First-principles data

formula  symmetry  case  functional  remark  result
W  Im-3m  surface step with line direction [1-10] on the (110) plane, unreconstructed, one layer high, from the vicinal (5 5 -2) surface with terraces 7.9 Å wide, for the W atom with 13 neighbours within 3.28 Å  PBEsol  -  z − z_bulk (z along the outward normal of the vicinal surface) 0.08 Å; average bond length change relative to bulk -0.5 %; occupied d-band center relative to the Fermi level -2.85 eV
WSi2  -  step along [3-31] on the (110) surface, C11b structure, unreconstructed, one layer high, from the vicinal (2 1 -3) surface with terraces 3.4 Å wide, mean over the Si atoms with 9 neighbours within 3.13 Å  PBEsol  -  z − z_bulk (z along the outward normal of the vicinal surface) 0.14 Å; average bond length change relative to bulk 0.2 %
RuAl  Pm-3m  surface step with line direction [1-11] on the (110) plane, unreconstructed, one layer high, from the vicinal (6 5 -1) surface with terraces 13.4 Å wide, mean over the Ru atoms with 10 neighbours within 3.09 Å  PBEsol  -  z − z_bulk (z along the outward normal of the vicinal surface) -0.03 Å; average bond length change relative to bulk -0.5 %; occupied d-band center relative to the Fermi level -1.85 eV
TiN  Fm-3m  (211) surface, 15.5 Å slab, relaxed in the 1×1 cell, cut between atomic planes 0.86 Å apart, with Ti and N outermost on both sides, for the Ti atom 0.04 Å below the outermost atom  r2SCAN  r2SCAN probably overstates the clean faces' magnetism  atomic displacement along the outward surface normal from the bulk-truncated position -0.22 Å; displacement parallel to the surface from the ideal bulk site 0.03 Å; Bader charge 1.30 e; nearest Ti–N separation 1.945 Å; magnetic moment on the atom 0.38 μ_B
Al  Fm-3m  loosely packed step along the [11-2] direction on the (111) facet, unreconstructed, one layer high, from the vicinal (354) surface with terraces 11.4 Å wide, for the Al atom with 10 neighbours within 3.41 Å  PBEsol  -  z − z_bulk (z along the outward normal of the vicinal surface) 0.18 Å; average bond length change relative to bulk 1.0 %
MoSi2  -  surface step with line direction [1-10] on the (110) plane, C11b structure, unreconstructed, one layer high, from the vicinal (2 2 -1) surface with terraces 15.6 Å wide, third lowest-energy edge termination in PBEsol at midway chemical potentials, whose least coordinated atom is Mo with 5 neighbours, with 1 fewer Si atom per period than the crystal and its terraces would have, for the Si atom with 9 neighbours within 3.13 Å  PBEsol  -  z − z_bulk (z along the outward normal of the vicinal surface) 0.12 Å; average bond length change relative to bulk 0.5 %
Cu  Fm-3m  kink in the step along [1-10] on the (110) surface, unreconstructed, from the vicinal (15 17 -3) surface with kinks 7.6 Å apart and terraces 9.5 Å wide, for the Cu atom with 6 neighbours within 3.03 Å  PBEsol  -  z − z_bulk (z along the outward normal of the vicinal surface) -0.16 Å; average bond length change relative to bulk -2.9 %; occupied d-band center relative to the Fermi level -2.33 eV
NiAl  Pm-3m  step along [011] on the Al-terminated (100) surface, unreconstructed, one layer high, from the vicinal (3 -1 1) surface with terraces 6.1 Å wide, third lowest-energy edge termination in PBEsol at midway chemical potentials, whose least coordinated atom is Al with 4 neighbours, with 1 more Al atom per period than the crystal and its terraces would have, for the Ni atom with 11 neighbours within 2.98 Å  PBEsol  -  z − z_bulk (z along the outward normal of the vicinal surface) 0.00 Å; average bond length change relative to bulk -0.8 %; occupied d-band center relative to the Fermi level -2.52 eV
Ir  Fm-3m  type A step (close-packed edge, {100}-type riser) between (111) terraces, unreconstructed, one layer high, from the vicinal (335) surface with terraces 8.6 Å wide, for the Ir atom with 7 neighbours within 3.25 Å  PBEsol  -  z − z_bulk (z along the outward normal of the vicinal surface) -0.14 Å; average bond length change relative to bulk -2.3 %; occupied d-band center relative to the Fermi level -2.85 eV
Ru  P63/mmc  step along [0001] on the (10-10) surface, unreconstructed, terrace ending in a close pair of planes, one layer high, from the vicinal (6-1-50) surface with terraces 14.8 Å wide, lowest-energy edge termination in PBEsol, whose least coordinated atom is Ru with 7 neighbours, mean over the Ru atoms with 7 neighbours within 3.15 Å  PBEsol  -  z − z_bulk (z along the outward normal of the vicinal surface) -0.14 Å; average bond length change relative to bulk -1.9 %; occupied d-band center relative to the Fermi level -2.51 eV
Si3N4  P6_3/m  (11-20) surface, β-Si3N4-type structure, 19.0 Å slab, relaxed in the 1×1 cell, a cut that shares one atomic plane's atoms between the two sides, with N outermost on both sides, for the N atom 0.18 Å below the outermost atom  r2SCAN  -  atomic displacement along the outward surface normal from the bulk-truncated position 1.00 Å; displacement parallel to the surface from the ideal bulk site 1.31 Å; Bader charge -2.28 e; nearest N–Si separation 1.759 Å
NiSi2  -  loosely packed step along the [11-2] direction on the (111) facet, fluorite structure, unreconstructed, terrace ending in a whole Si-Ni-Si layer, one layer high, from the vicinal (132) surface with terraces 7.6 Å wide, lowest-energy edge termination in PBEsol at midway chemical potentials, whose least coordinated atom is Si with 5 neighbours, stoichiometric, for the Si atom with 8 neighbours within 2.80 Å  PBEsol  -  z − z_bulk (z along the outward normal of the vicinal surface) 0.17 Å; average bond length change relative to bulk 1.4 %
InSb  F-43m  (110) surface, 18.5 Å slab, relaxed in the 1×1 cell, cut between atomic planes 2.32 Å apart, with In and Sb outermost on both sides, for the In atom 0.83 Å below the outermost atom  r2SCAN  -  atomic displacement along the outward surface normal from the bulk-truncated position -0.55 Å; displacement parallel to the surface from the ideal bulk site 0.48 Å; Bader charge 0.46 e; nearest In–Sb separation 2.807 Å
NbAl3  I4/mmm  (001) surface, D022 structure, 17.1 Å slab, relaxed in the 1×1 cell, cut between atomic planes 2.14 Å apart, with Al outermost on one side and Nb and Al on the other, on the side cut with Nb and Al outermost, for the Nb atom 0.28 Å below the outermost atom  r2SCAN  may depend on the slab's thickness  atomic displacement along the outward surface normal from the bulk-truncated position -0.07 Å; displacement parallel to the surface from the ideal bulk site 0.00 Å; Bader charge -0.41 e; nearest Nb–Al separation 2.724 Å
Rh  Fm-3m  surface step with line direction [011] on the (100) plane, unreconstructed, one layer high, from the vicinal (5 -1 1) surface with terraces 6.7 Å wide, for the Rh atom with 7 neighbours within 3.20 Å  PBEsol  -  z − z_bulk (z along the outward normal of the vicinal surface) -0.14 Å; average bond length change relative to bulk -1.9 %; occupied d-band center relative to the Fermi level -2.30 eV
HfN  Fm-3m  (100) surface, 15.8 Å slab, relaxed in the 1×1 cell, cut between atomic planes 2.26 Å apart, with Hf and N outermost on both sides, for the N atom 2.31 Å below the outermost atom  r2SCAN  -  atomic displacement along the outward surface normal from the bulk-truncated position 0.01 Å; displacement parallel to the surface from the ideal bulk site 0.00 Å; Bader charge -1.97 e; nearest N–Hf separation 2.128 Å